Computed values

We ran SCAN on BaSrHf2O6 (No. 225) and found that its effective mass of electrons is 0.49 m_0.

When Ca6PAs3 (No. 166) is calculated with DFT-PBEsol, the effective mass of electrons is 0.56 m_0.

When GaAlSbAs (No. 160) is calculated with PBEsol+D3 (remark: doubtful), the effective mass of electrons is 0.10 m_0.

We ran PBE+D3 on Ge3Si3N8 (No. 9) and found that its effective mass of electrons is 0.41 m_0.

We ran revPBE on KInF4 (No. 119) and found that its effective mass of electrons is 0.81 m_0.

When Ba2ZrTiO6 (No. 225) (+1% biaxial strain in the (001) plane) is calculated with DFT-PBEsol, the effective mass of electrons is 0.61 m_0.

When pyrargyrite (Ag3SbS3) (No. 161) (at 1.5 GPa) is calculated with DFT-PBE, the effective mass of electrons is 0.42 m_0.

When Cs2Zn3N2S (No. 191) is calculated with DFT-PBE (remark: doubtful: the gap is so narrow that the bands may be inverted), the effective mass of electrons is 0.24 m_0.